Calculated properties

Q: What does PBEsol give for Rh4CrTi5(110) (P4/mmm) (t_film = 8.4 Å)?
A: The γ_surf is 2.27 J m-2.

Task: estimate the LDA result for ScInAl2N4 (Pmm2).
Answer: calculated largest E_g near the Fermi energy 1.613 eV and calculated E_gap (HOMO-LUMO) 1.613 eV

Q: What does PBEsol give for a neutral La-site vacancy (V_La) (site 1 of 2) in ZrScLa2As4 (P2/m) (32-atom supercell, referenced to the pure elements)?
A: The formation enthalpy is 4.60 eV.

Q: What does r2SCAN give for Re substituting for Sr in Sr2CuO3 (Immm) (1 in 10)?
A: The substitution energy is 4.60 eV.

Task: estimate the r2SCAN result for Ga2Ag3Au8 (Cmmm).
Answer: DOS within ~0.4 eV of E_F 0.299 states/eV per atom

Task: estimate the HSE06 result for Ga3AlAg4S8 (C2).
Answer: formation energy per atom -0.69 eV/atom

Q: What does LDA give for CrLiRb2Br6(10-10) (P-3m1) (t_film = 18.9 Å)?
A: The magnetic moment per atom is 0.30 μ_B/atom.

Task: estimate the r2SCAN result for a Zr substitutional on Hf (Zr_Hf) in TiHfGe (P4/nmm) (1 out of 8).
Answer: DOS within ~0.4 eV of E_F 0.729 states/eV per atom

Task: estimate the r2SCAN result for Mo6W3Nb(100) (P2_1/m) (t_film = 14.9 Å).
Answer: mean nearest-neighbour (NN) spacing 2.660 Å, vertical distance between the film's topmost and bottommost nuclei 13.94 Å and shortest interatomic distance 2.536 Å

Q: What does r2SCAN give for a (100) slab of CaFeO3 (calcium ferrate(IV)) (Pnma) (t_film = 5.3 Å)?
A: The magnetic moment per atom is 0.80 μ_B/atom.

Q: What does r2SCAN give for a Li substitutional on Cu (Li_Cu) (4-fold site) in Cu3PdLa2As4 (C222) (1 out of 9)?
A: The DOS within ~0.4 eV of E_F is 0.291 states/eV per atom.

Q: What does HISS give for the (100) surface of V5Ru2Fe (I4/mmm) (6.2 Å film) (remark: doubtful: it includes the strain energy of another functional's geometry)?
A: The γ_surf is 3.40 J m-2.

Task: estimate the HSE06 result for CdSn5TeSe5 (Cm) (remark: doubtful: the cells may differ in a second way, such as a distortion that only some of them made, so their differences needn't come from the stated change).
Answer: calculated E_gap 0.70 eV

Q: What does MACE-MPA-0 (machine-learned potential) give for Ga9In15Te12As2Se10 (Cm) (dopants close together) (remark: doubtful: it includes the strain energy of another functional's geometry)?
A: The binding energy E_b of the defect pair (negative for attraction) is -0.238 eV.

Task: estimate the r2SCAN result for Se substituting for N (next to 1 C) in CoC4N6 (Pnnm) (1 in 24) (remark: doubtful).
Answer: net spin magnetic moment per cell 5 Bohr magnetons and max. atomic spin moment m_s 1.494 Bohr magnetons

Task: estimate the SevenNet-l3i5 (machine-learned potential) result for RhIrBaB2(100) (I-4m2) (t_film = 7.8 Å).
Answer: γ_surf 1.19 J m-2

Q: What does vdW-DF-cx give for a S substitutional on O (S_O) (next to 2 Al and 2 Ga) in Al2Ga3CuO8 (Imm2) (1 out of 16) (remark: doubtful: it includes the strain energy of another functional's geometry)?
A: The substitution energy is 3.50 eV.

Q: What does rSCAN give for NbB4 (C2/m)?
A: The DOS within ~0.4 eV of E_F is 0.285 states/eV per atom.

Task: estimate the r2SCAN result for SnPbSi4CGe5 (R3) (remark: doubtful: the cell and its end members may not have kept one structure).
Answer: alloy formation enthalpy from the R3 parent compounds Sn2Si4CGe5 and Pb2Si4CGe5 10.98 meV/atom

Task: estimate the HSE06 result for Al4Cu2Ag (R-3m).
Answer: DOS within ~0.4 eV of E_F 0.238 states/eV per atom

Q: What does HSE06 give for a Ga substitutional on Si (Ga_Si) (site 1 of 7) in SnSi13 (Imm2) (1 out of 26) (remark: doubtful: it includes the strain energy of another functional's geometry)?
A: The substitution energy is 0.80 eV.

Task: estimate the HSE06 result for a Re substitutional on Ca (Re_Ca) in pyrochlore calcium pyrotantalate (1 out of 8).
Answer: lattice parameter a 10.44 Å, ⟨d_NN⟩ (dopant site, 2-fold coordination) 2.048 Å and relative change in mean atomic volume 0.240 %

Q: What does PET-OMat-S (machine-learned potential) give for a W substitutional on Sn (W_Sn) in Sn2Ru (I4/mcm) (1 out of 16)?
A: The substitution energy is 1.80 eV.

Task: estimate the PBEsol result for Ge substituting for Al (site 2 of 7) in Al7P3As4 (R3m) (1 in 21).
Answer: substitution energy 1.76 eV

Task: estimate the r2SCAN+D4 result for a Na substitutional on In (Na_In) in hexagonal indium(III) nitride (1 out of 24).
Answer: substitution energy 3.66 eV

Task: estimate the PBEsol result for a slab cut parallel to the (100) plane of V2TiHfO8 (slab thickness of about 10 Å, indexed in the ordered cell, O atoms nearest the surface replaced with Se).
Answer: magnetic moment per atom 0.22 μ_B/atom

Task: estimate the PBEsol result for WMoCr (P3m1).
Answer: DOS within ~0.2 eV of E_F 0.601 states/eV per atom, Hill-averaged shear modulus G_H 130.3 GPa, Young's modulus (Voigt–Reuss–Hill average) 340.2 GPa, elastic modulus C11 456.6 GPa, elastic modulus C12 200.7 GPa and elastic modulus C13 214.8 GPa

Task: estimate the HSE12 result for CrLiGe2O6(010) (C2/c) (t_film = 8.5 Å).
Answer: E_vac − E_VBM 7.35 eV

Q: What does PBEsol give for Ni5Pt6Mo(001) (Immm) (t_film = 17.1 Å)?
A: The vacuum work function is 5.29 eV.

Task: estimate the HSE06 result for the neutral Au self-interstitial (Au_i) in In3AuBa (I4mm) (25-atom supercell, referenced to the pure elements) (remark: doubtful: it includes the strain energy of another functional's geometry).
Answer: formation enthalpy 0.67 eV

Task: estimate the r2SCAN+D3(BJ) result for MoTi4Zr2N7 (P-1).
Answer: DOS within ~0.4 eV of E_F 0.427 states/eV per atom

Task: estimate the PET-MAD-S 1.6 (machine-learned potential) result for Sn2CdPbSe3S (Cm) (remark: doubtful: the cell and its end members may not have kept one structure).
Answer: alloy formation enthalpy from the C2/m parent compounds PbCdSn2Se4 and PbCdSn2S4 2.576 meV/atom